First-principles data

Crystal & Symmetry & Case & Theory & Result \\
\hline
Sn$_3$SSe$_5$ & #156 & +2% (0001) biaxial strain, out-of-plane dimension fixed & PBE+D3(BJ) & average nearest-neighbor distance 2.725 Å; shortest Se–X distance (X in the first shell) 2.741 Å; longest Se bond length in the first coordination shell 2.748 Å \\
CrOBr & - & sheet, -1.5% biaxial strain in its plane & PBEsol & average nearest-neighbor distance 2.110 Å; thickness t measured between outermost atomic centres 5.384 Å; shortest Br–X distance (X in the first shell) 2.447 Å; longest Br bond length in the first coordination shell 2.447 Å \\
YAlN2 & P4/mmm & on the lattice of YScN2 & PBEsol & average nearest-neighbor distance 2.337 Å; mean distance d$_{avg}$ of the 6 nearest atoms from the Al site 2.341 Å \\
Ca$_2$TiRuO$_6$ & #87 & same cell size and shape as Sr$_2$TiRuO$_6$ & PBE & average nearest-neighbor distance 2.091 Å; mean distance d$_{avg}$ of the 12 nearest atoms from the Ca site 2.799 Å \\
WReSSe$_3$ & - & ultrathin sheet, biaxial strain ε$_∥$ = -1.5% & PBEsol & average nearest-neighbor distance 2.436 Å; thickness t measured between outermost atomic centres 3.480 Å; shortest Re–X distance (X in the first shell) 2.354 Å; longest Re bond length in the first coordination shell 2.514 Å \\
La$_2$ScFeO$_6$ & #123 & same cell size and shape as La$_2$ScAlO$_6$ & LDA & average nearest-neighbor distance 2.058 Å; mean distance d$_{avg}$ of the 6 nearest atoms from the Fe site 1.906 Å \\
Pb$_2$SnGeF$_8$ & #99 & same cell size and shape as Ca$_2$SnGeF$_8$ & r²SCAN+rVV10 & average nearest-neighbor distance 2.201 Å; mean distance d$_{avg}$ of the 13 nearest atoms from the Pb site 2.754 Å \\
Mn$_2$RuCo & #47 & same cell size and shape as Mn$_2$FeCo & LDA & average nearest-neighbor distance 2.371 Å; mean distance d$_{avg}$ of the 14 nearest atoms from the Ru site 2.539 Å \\
ScGa$_2$BN$_4$ & #156 & same cell size and shape as ScAl$_2$BN$_4$ & r²SCAN & average nearest-neighbor distance 1.791 Å; mean distance d$_{avg}$ of the 4 nearest atoms from the Ga site 1.907 Å \\
Ga4PAs3 & Amm2 & on the lattice of In4PAs3 & PBEsol & average nearest-neighbor distance 2.586 Å; mean distance d$_{avg}$ of the 4 nearest atoms from the Ga site 2.615 Å \\
beta-BiI & - & +1.5% axial strain along [100] at fixed cross-section & r²SCAN+D3(BJ) & average nearest-neighbor distance 3.084 Å; shortest I–X distance (X in the first shell) 3.113 Å; longest I bond length in the first coordination shell 3.129 Å \\
A-type Y2O3 & P-3m1 & +3% biaxial strain in the (11-20) plane, other dimensions held & PBEsol & average nearest-neighbor distance 2.290 Å; shortest Y–X distance (X in the first shell) 2.217 Å; longest Y bond length in the first coordination shell 2.654 Å \\
Ag4CuNiGe2 & Pmm2 & on the lattice of Ag4CuNiSn2 & PBE & average nearest-neighbor distance 2.760 Å; mean distance d$_{avg}$ of the 12 nearest atoms from the Ge site 2.915 Å \\
PbCdSSe & #160 & +3% (0001) biaxial strain, out-of-plane dimension fixed & r²SCAN+rVV10 & average nearest-neighbor distance 2.842 Å; shortest Pb–X distance (X in the first shell) 3.007 Å; longest Pb bond length in the first coordination shell 3.183 Å \\
Cs$_2$Cd$_3$N$_2$Se & #191 & same cell size and shape as Cs$_2$Zn$_3$N$_2$Se & PBE & average nearest-neighbor distance 2.481 Å; mean distance d$_{avg}$ of the 2 nearest atoms from the Cd site 1.823 Å \\
Zr$_6$Au$_2$Cu & #12 & [010]–[100] shear strain: +1.2% & PBE & average nearest-neighbor distance 2.939 Å; shortest Zr–X distance (X in the first shell) 2.936 Å; longest Zr bond length in the first coordination shell 3.339 Å \\